Simulation summary

We ran DFT (PBEsol) on an ultrathin sheet of ScGe2SbSe5 (remark: doubtful) and found that its IP is 6.21 eV.

We ran hybrid DFT (HSE06) on the GaCuO2 (100) surface in Pna2_1 (d_slab = 13.3 Å) and found that its IP is 5.66 eV.

When the t-ZrO2 (100) surface (d_slab = 7.2 Å) is calculated with DFT (PBE), the IP is 5.73 eV.

When the (100) surface of GaAl2P2N in Imm2 (7.2 Å film) is calculated with PBE0@PBE, the IP is 6.11 eV.

When the ordered In0.5Al0.5P0.5Sb0.5 (11-20) surface in P3m1 (d_slab = 8.5 Å) is calculated with DFT (PBEsol), the IP is 5.17 eV.

We ran DFT-LDA on an ultrathin sheet of CdI2-type PtO2 (1 layer thick) and found that its IP is 7.25 eV.

When a sheet of 1T-HfSe2 in P-3m1 (3 layers) is calculated with DFT-LDA, the IP is 5.63 eV.

We ran DFT (PBE) on the ordered Si0.5Ge0.5 (11-20) surface in R3m (slab thickness 9.9 Å, H-passivated) and found that its IP is 4.56 eV.